Computed values

Formula	Space group	System	Theory	Remark	Surface energy [J/m²]
YScAgCu	P4mm, no. 99	(1 1 0) facet, t_film = 4.8 Å	PBEsol	-	1.19
Au4Ag5In	C2/m, no. 12	(1 0 0) facet, t_film = 7.2 Å	WC	doubtful: it includes the strain energy of another functional's geometry	1.36
Li2HgSiSe4	I-42m, no. 121	(1 0 0) facet, t_film = 14.3 Å	r2SCAN	-	0.46
Na5InO4	Pmmn	(010) surface, 3.8 Å film	PBEsol	-	0.77
vanadium(IV) oxide	Cmcm, no. 63	(1 1 0) facet, t_film = 9.3 Å	HSE06	doubtful: it includes the strain energy of another functional's geometry	1.16
TaNb3Ti2C6	C2/m	(110) surface, 8.9 Å film	MACE-MPA-0 (machine-learned potential)	-	2.44
MnPd3Al4	P4/mmm, no. 123	(1 1 0) facet, t_film = 10.5 Å	HSE12	doubtful: it includes the strain energy of another functional's geometry	1.15
Cu3Sn	P63/mmc, no. 194	(0001) facet, t_film = 6.4 Å	LDA	doubtful: it includes the strain energy of another functional's geometry	1.32
Mg2ZnN2	I4/mmm, no. 139	(1 1 0) facet, t_film = 13.3 Å	HSE06	-	0.62
Hf3NiGe2	Pnma, no. 62	(1 0 0) facet, t_film = 15.9 Å	r2SCAN	-	1.91
Nb5Mo	Cmmm, no. 65	(0 1 0) facet, t_film = 20.5 Å	LDA	doubtful: it includes the strain energy of another functional's geometry	2.58
GdFeO3-type bismuth manganese trioxide	-	(1 0 0) facet, t_film = 5.6 Å	CHGNet 0.3.0 (machine-learned potential)	-	0.30